First-principles data

1. tetragonal AlAg (P4/nmm), (100) surface plane, 8.6 Å film: DFT (PBEsol) E_surf 1.2 J/m2
2. tetragonal Ru4YP2 (P4_2/mnm): DFT-LDA (remark: doubtful: it includes the strain energy of another functional's geometry) formation energy per atom -0.7 eV atom⁻¹
3. CaPd4Al6 (P-6m2), neutral Al vacancy (12-fold site), 33-atom cell, from the pure elements: DFT (PBEsol) ΔEf 2.0 eV
4. trigonal InSb (P3m1), S replacing Sb, 1 in 18: r2SCAN meta-GGA (remark: doubtful) substitution energy -0.2 eV
5. monoclinic GaY4LaSe4 (Cm): N12 N(E) within ~0.4 eV of EF 0.404 states/eV per atom
6. In5GaAsPSb4 (Cm): AM05 (remark: doubtful: it includes the strain energy of another functional's geometry) formation energy per atom -0.1 eV atom⁻¹
7. wurtzite ZnO (P6_3mc), Na replacing Zn, 1 in 18: r2SCAN meta-GGA lattice parameter along the a axis 3.250 Å, c 5.245 Å, average distance from the dopant site to its 4 nearest neighbors 2.189 Å, lattice volume change on a per-atom basis 0.928 %
8. monoclinic TiNb3Hf2C6 (C2/m): r2SCAN meta-GGA V/N 11 Å^3/atom
9. tetragonal Al8Si (I4/mmm), Tl replacing Al (next to 10 Al and 2 Si), 1 in 64: DFT (PBEsol) substitution energy 1.3 eV
10. tetragonal Al4Au3Sr2Sb (P-4m2), Zn replacing Au (4-fold site), 1 in 12: r2SCAN meta-GGA substitution energy 0.8 eV
11. tetragonal MnCaAsH (P4/nmm): SevenNet-l3i5 (machine-learned potential) V/N 17 Å^3/atom
12. Ti3GaC (Cmmm), neutral Ga vacancy, 30-atom cell, from the pure elements: AM05 (remark: doubtful: it includes the strain energy of another functional's geometry) ΔEf 3.9 eV